Calculated properties

Mo4Ta (I4/mmm) by DFT (r2SCAN) => modulus of rigidity (G) 122 GPa, elastic modulus (E) 316 GPa